Simulation summary

formula & case & method & remark & result \\
\hline
O vacancy near the interface of HfO$_{2}$/SiO$_{2}$ on Si(110) & Si(110)/a-SiO$_{2}$ interface 1, upper Si face, 2.5 Å inside the SiO$_{2}$, site with 2 nearest-neighbor Si & HSE06 & one site in one model & net spin moment of the cell at charge +1 1 Bohr magnetons; shortest Si-Si distance across the vacancy in charge state +1 3.60 angstrom; Hirshfeld spin moment of the Si atom carrying the most spin, charge state +1 0.59 Bohr magnetons \\
W vacancy in freestanding monolayer 2H-WSe$_{2}$ & - & HSE06 & the spin is unsure; may be a broken-symmetry spin state; such sites, shapes and spins missed their lab check & total spin magnetisation (q = -2) 0.0 Bohr magnetons \\
near-interfacial H_i defect in a heterostructure of HfO$_{2}$/SiO$_{2}$ on Si$_{0.75}$Ge$_{0.25}$(001) epitaxially strained to Si & 1.6 Å into the amorphous SiO2 from interface 1, the upper (001) face of Si0.75Ge0.25 against SiO2, bonded to 1 O at charge +1, bonded to 1 Si at charge -1 & HSE06 & one site in one model & net spin moment of the cell at charge -1 0.00 Bohr magnetons; length of the shortest bond formed by the H atom, with Si, charge state -1 1.464 angstrom; IAO partial charge on H (charge state -1) -0.18 e \\
an O vacancy with added H near the interface of orthorhombic Hf0.5Zr0.5O2(100) on amorphous SiO2 & 0.3 Å into the orthorhombic Hf0.5Zr0.5O2 from interface 1 & HSE06 & one site in one model; the passivant doesn't stay bonded at the defect; its depth differs with its charge & net spin moment of the cell at charge +3 0.00 Bohr magnetons; length of the shortest bond formed by the H atom, with O, charge state +3 0.980 angstrom; IAO partial charge on H (charge state +3) 0.41 e \\
an O vacancy with added N near the interface of amorphous Al2O3 on amorphous InGaZnO4 & 1.2 Å into the amorphous Al2O3 from interface 1 & HSE06 & one site in one model & net spin moment of the cell at charge -1 0.00 Bohr magnetons; length of the shortest bond formed by the N atom, with Al, charge state -1 1.761 angstrom; IAO partial charge on N (charge state -1) -1.11 e \\
H interstitial near the Si(111) interface with SiO$_{2}$ & 9.0 Å into Si, measured from interface 2, 2 Si bonds (q = +1), 1 Si bonds (q = -1) & HSE06 & one site in one model & net spin moment of the cell at charge +1 0.00 Bohr magnetons; length of the shortest bond formed by the H atom, with Si, charge state +1 1.593 angstrom; IAO partial charge on H (charge state +1) -0.12 e \\
oxygen vacancy near the interface of germanium (001) with GeO$_{2}$ & a-GeO$_{2}$ side, 0.1 Å from interface 2, site with 2 Ge nearest neighbors & HSE06 & one site in one model & net spin moment of the cell at charge 0 0.00 Bohr magnetons; shortest Ge-Ge distance across the vacancy in charge state 0 2.47 angstrom \\
O adatom defect in free-standing monolayer MoTe$_{2}$ (2H phase) & - & HSE06 & the same atoms are lower as another defect; such sites, shapes and spins missed their lab check & total spin magnetisation (q = 0) 0.0 Bohr magnetons; separation between the O atom and its closest neighbour, Te, for q = 0 1.82 angstrom; z(O) − z(outer atomic plane), charge state q = 0 1.60 angstrom; q$_{Bader}$(O), charge state 0 -1.07 e; separation between the O atom and its closest neighbour, Te, for q = -1 1.82 angstrom; z(O) − z(outer atomic plane), charge state q = -1 1.55 angstrom \\
free-standing WSi$_{2}$N$_{4}$ monolayer with Nb at the W site & - & HSE06 & such sites, shapes and spins missed their lab check & total spin magnetisation (q = 0) 1 Bohr magnetons; separation between the Nb atom and its closest neighbour, N, for q = 0 2.11 angstrom; q$_{Bader}$(Nb), charge state 0 2.03 e; total spin magnetisation (q = -1) 0.0 Bohr magnetons; separation between the Nb atom and its closest neighbour, N, for q = -1 2.12 angstrom; q$_{Bader}$(Nb), charge state -1 2.01 e \\
O on Se's site in free-standing monolayer MoSSe (Janus 2H) & - & HSE06 & such sites, shapes and spins missed their lab check & total spin magnetisation (q = 0) 0.0 Bohr magnetons; separation between the O atom and its closest neighbour, Mo, for q = 0 2.04 angstrom; q$_{Bader}$(O), charge state 0 -1.10 e \\
S substituting for Zr in free-standing monolayer 1T-ZrS$_{2}$ & - & HSE06 & such sites, shapes and spins missed their lab check & total spin magnetisation (q = +2) 0.0 Bohr magnetons; total spin magnetisation (q = +1) 1 Bohr magnetons; total spin magnetisation (q = 0) 0.0 Bohr magnetons; total spin magnetisation (q = -1) 1 Bohr magnetons; total spin magnetisation (q = -2) 0.0 Bohr magnetons \\
Si dangling bond (backed by two Si and one O) with P in place of the Si near the interface of HfO2 on Si(001) & depth 0.6 Å in the Si, lower (001) face against HfO$_{2}$, interface 2 & HSE06 & one site in one model & net spin moment of the cell at charge +1 1 Bohr magnetons; length of the shortest bond formed by the P atom, with O, charge state +1 1.576 angstrom; IAO partial charge on P (charge state +1) 0.61 e; Hirshfeld spin moment of the P atom carrying the most spin, charge state +1 0.47 Bohr magnetons \\
interstitial H near the interface between nitrided SiO$_{2}$ and the polar faces of 4H-SiC & 1.5 Å into the amorphous SiO2 from interface 1, the Si face, (0001), of 4H-SiC against nitrided SiO2, bonded to 1 C at charge +2, bonded to 1 C at charge -1 & HSE06 & one site in one model & net spin moment of the cell at charge +1 0.00 Bohr magnetons; length of the shortest bond formed by the H atom, with C, charge state +1 1.094 angstrom; IAO partial charge on H (charge state +1) 0.19 e \\
free-standing GaS monolayer with Cl at the S site & - & HSE06 & such sites, shapes and spins missed their lab check & total spin magnetisation (q = -1) 0.0 Bohr magnetons; separation between the Cl atom and its closest neighbour, Ga, for q = -1 2.25 angstrom; q$_{Bader}$(Cl), charge state -1 -0.64 e \\
O vacancy with 2 added H atoms near the amorphous Al$_{2}$O$_{3}$/amorphous InGaZn$_{4}$O$_{7}$ interface & at a depth of 0.7 Å in amorphous Al$_{2}$O$_{3}$ from interface 1 & HSE06 & one site in one model & net spin moment of the cell at charge +2 0.00 Bohr magnetons \\
vacancy of W in free-standing monolayer WSSe (Janus 2H) & - & HSE06 & the spin is unsure; may be a broken-symmetry spin state; such sites, shapes and spins missed their lab check & total spin magnetisation (q = -2) 0.0 Bohr magnetons \\
an O vacancy with added S near the interface of amorphous Al2O3 on amorphous InGa3Zn2O8 & 0.3 Å into the amorphous InGa3Zn2O8 from interface 1 & HSE06 & one site in one model & net spin moment of the cell at charge +2 0.00 Bohr magnetons; length of the shortest bond formed by the S atom, with O, charge state +2 1.721 angstrom; IAO partial charge on S (charge state +2) 0.09 e \\
N dangling bond (backed by two Si) with Se in place of the N near the interface of Si4O5N2 on Si(001) & at a depth of 4.5 Å in amorphous Si$_{4}$O$_{5}$N$_{2}$ from interface 2 & HSE06 & one site in one model & net spin moment of the cell at charge 0 0.00 Bohr magnetons; length of the shortest bond formed by the Se atom, with Si, charge state 0 2.247 angstrom; IAO partial charge on Se (charge state 0) -0.35 e \\
La-decorated O vacancy (2 adjacent Hf replaced with 2 La) in the vicinity of the a-HfO$_{2}$-on-a-In$_{3}$GaZn$_{2}$O$_{8}$ interface & at a depth of 0.1 Å in amorphous HfO$_{2}$ from interface 1 & HSE06 & one site in one model & net spin moment of the cell at charge +2 0.00 Bohr magnetons \\
intralayer interstitial S in free-standing monolayer MoS$_{2}$ (2H phase) & - & HSE06 & the same atoms are lower as another defect; the spin is unsure; such sites, shapes and spins missed their lab check & total spin magnetisation (q = -1) 3 Bohr magnetons \\
one extra Mo atom in amorphous SiC:H containing 42% H & charge state 0, ground-state site in each structural model, averaged over models & r²SCAN & the glass is a bond-switching model & total spin moment M$_{tot}$ 0 Bohr magnetons \\
O vacancy near the (0001)-oriented 4H-SiC/Al$_{2}$O$_{3}$ interface & 0.8 Å into the amorphous Al2O3 from interface 1, the Si face, (0001), of 4H-SiC against Al2O3, at a site bonded to 1 Al + 1 Si & HSE06 & one site in one model & net spin moment of the cell at charge 0 0.00 Bohr magnetons; shortest Si–Al separation across the vacancy, charge state 0 2.57 angstrom \\
Se vacancy with added F near the interface of amorphous HfO2 on monolayer WSe2 & z = 1.6 Å into the WSe$_{2}$ monolayer, with z = 0 at interface 1 & HSE06+D3(BJ) & one site in one model & net spin moment of the cell at charge +1 0.00 Bohr magnetons; length of the shortest bond formed by the F atom, with W, charge state +1 2.227 angstrom; IAO partial charge on F (charge state +1) -0.50 e \\
interstitial H near the interface of amorphous Al2O3 on amorphous SiO2 & 2.5 Å into the amorphous Al2O3 from interface 2, bonded to 1 O at charge +1, bonded to 2 Al at charge -1 & HSE06 & one site in one model & net spin moment of the cell at charge -1 0.00 Bohr magnetons; length of the shortest bond formed by the H atom, with Al, charge state -1 1.675 angstrom; IAO partial charge on H (charge state -1) -0.30 e \\